Calculated properties

## Al2CuInO4 (space group P-6m2, No. 187), -1.5% uniaxial strain along [11-20]
PET-MAD-S 1.6 (machine-learned potential) results
lowest optical phonon frequency at Γ (imaginary shown as negative): 63.94 cm^-1

## NbZr3CN3 (space group P4/mmm, No. 123)
MACE-MPA-0 (machine-learned potential) results
lowest optical phonon frequency at Γ (imaginary shown as negative): 121.6 cm^-1

## L12 Al3Ti, -3% uniaxial strain along [110], other dimensions held
DFT-r2SCAN results
lowest optical phonon frequency at Γ (imaginary shown as negative): 278.5 cm^-1

## Bi2InS4 (space group Pbam, No. 55)
MACE-MPA-0 (machine-learned potential) results
remark: doubtful: it relaxed to a cell whose proportions differ from the given one's by over 8%
lowest optical phonon frequency at Γ (imaginary shown as negative): 24.64 cm^-1

## Ag3CuSe2 (space group R32)
SevenNet-l3i5 (machine-learned potential) results
lowest optical phonon frequency at Γ (imaginary shown as negative): 41.80 cm^-1

## Zr2SnSrO6 (space group R3, No. 146)
DFT-PBEsol results
lowest optical phonon frequency at Γ (imaginary shown as negative): 117.0 cm^-1
average high-frequency dielectric constant: 4.887
polarization-averaged long-wavelength refractive index: 2.211
optical birefringence (extraordinary minus ordinary): -0.120

## AuPAs (space group P213)
PET-OMAD-S (machine-learned potential) results
lowest optical phonon frequency at Γ (imaginary shown as negative): 65.31 cm^-1

## C6H28N6S6Sn2 (space group P-1, No. 2)
DFT-PBEsol results
lowest optical phonon frequency at Γ (imaginary shown as negative): 36.89 cm^-1
average high-frequency dielectric constant: 3.504
polarization-averaged long-wavelength refractive index: 1.872

## CdNi8 (space group I4/mmm, No. 139)
MACE-MPA-0 (machine-learned potential) results
lowest optical phonon frequency at Γ (imaginary shown as negative): 118.8 cm^-1

## NiTiLa (space group Pnma, No. 62)
DFT-PBEsol results
lowest optical phonon frequency at Γ (imaginary shown as negative): 38.47 cm^-1

## SF6 (space group Im-3m), at 6 GPa
HSE06+D3 results
lowest optical phonon frequency at Γ (imaginary shown as negative): -87.30 cm^-1

## Hf2Cu2SnSiAs2 (space group P-4m2)
DFT-PBEsol results
lowest optical phonon frequency at Γ (imaginary shown as negative): 68.22 cm^-1